Compound; Symmetry; System; Functional; Result
ordered Pd2Ge0.5Si0.5; P-6m2; on the lattice of Ni4GeSi; PBE; "mean NN distance 2.363 angstrom; avg. 1NN shell distance (Pd site) 2.564 angstrom"
WMo5N6; P-3m1; +4.5% shear strain between [0001] and [11-20]; PBE; "mean NN distance 2.137 angstrom; shortest W–neighbor distance in the first coordination shell 2.140 angstrom; maximum distance from W to its first-shell neighbors 2.221 angstrom"
CrPSe4; -; nanosheet, +1.5% biaxial strain in its plane; PBEsol; "mean NN distance 2.273 angstrom; height difference Δz between the highest and lowest atoms 3.738 angstrom; shortest P–neighbor distance in the first coordination shell 2.200 angstrom; maximum distance from P to its first-shell neighbors 2.292 angstrom"
ordered Mo0.5W0.5Te2; C2/m; +3.6% uniaxial strain along [010], other dimensions held; rev-vdW-DF2; "mean NN distance 2.732 angstrom; shortest W–neighbor distance in the first coordination shell 2.731 angstrom; maximum distance from W to its first-shell neighbors 2.756 angstrom"
CaHf2Pb2; P4/nmm; on the lattice of CaTi2Pb2; PBEsol; "mean NN distance 2.896 angstrom; avg. 1NN shell distance (Hf site) 2.950 angstrom"
NiTe; -; nanosheet; PBEsol; "mean NN distance 2.482 angstrom; height difference Δz between the highest and lowest atoms 3.586 angstrom; a 3.212 angstrom; unit cell dimension b 3.805 angstrom; mean bond length between the Ni site and its 8 nearest neighbours 2.521 angstrom"
K3AgCr2O8; P-3m1; on the lattice of K3NaCr2O8; PBE; "mean NN distance 1.941 angstrom; mean bond length between the Ag site and its 6 nearest neighbours 2.413 angstrom"
Fe4Ni; Fmmm; -1.5% biaxial strain in the (001) plane, other dimensions held; LDA; "mean NN distance 2.342 angstrom; shortest Ni–neighbor distance in the first coordination shell 2.342 angstrom; maximum distance from Ni to its first-shell neighbors 2.362 angstrom"
Zr2TiN3; P-3m1; -1.5% biaxial strain in the (0001) plane, other dimensions held; PBEsol; "mean NN distance 2.185 angstrom; shortest Ti–neighbor distance in the first coordination shell 2.134 angstrom; maximum distance from Ti to its first-shell neighbors 2.134 angstrom"
ScN; P63mc; on the lattice of GaN; PBEsol; "mean NN distance 1.940 angstrom; mean bond length between the Sc site and its 4 nearest neighbours 1.948 angstrom"
ordered Hf0.75Zr0.25O2; I-42m; +2.4% biaxial strain in the (100) plane, other dimensions held; PBE; "mean NN distance 2.066 angstrom; shortest O–neighbor distance in the first coordination shell 2.053 angstrom; maximum distance from O to its first-shell neighbors 2.087 angstrom"
Pt2Ge; Pnma; on the lattice of Co2Ge; PBE; "mean NN distance 2.356 angstrom; mean bond length between the Pt site and its 13 nearest neighbours 2.601 angstrom"
MnZnOTe; P3m1; +2% biaxial strain in the (0001) plane, other dimensions held; PBE; "mean NN distance 2.211 angstrom; shortest Te–neighbor distance in the first coordination shell 2.590 angstrom; maximum distance from Te to its first-shell neighbors 2.839 angstrom"
CuAgCr2Ti2S8; Imm2; +3% uniaxial strain along [100], other dimensions held; r2SCAN; "mean NN distance 2.379 angstrom; shortest Ag–neighbor distance in the first coordination shell 2.440 angstrom; maximum distance from Ag to its first-shell neighbors 2.449 angstrom"
Sn3SSeTe; P3m1; on the lattice of Pb3SSeTe; PBEsol; "mean NN distance 2.948 angstrom; mean bond length between the Sn site and its 6 nearest neighbours 3.082 angstrom"
ordered GaAs0.75Sb0.25; R3m; -2.4% biaxial strain in the (0001) plane, other dimensions held; r2SCAN; "mean NN distance 2.447 angstrom; shortest As–neighbor distance in the first coordination shell 2.423 angstrom; maximum distance from As to its first-shell neighbors 2.444 angstrom"